Within r²SCAN, V_O + S near the interface of a-HfO2 on a-In2O3 (within non-crystalline In2O3, 0.6 Å from interface no. 1) (remark: one site in one model; shallow levels aren't counted; the passivant doesn't stay bonded at the defect; includes a wider rearrangement of the stack; a more oxidized form may be more stable) is found to have an equilibrium trap charge state with EF at Ev of a-In2O3 of 6 e.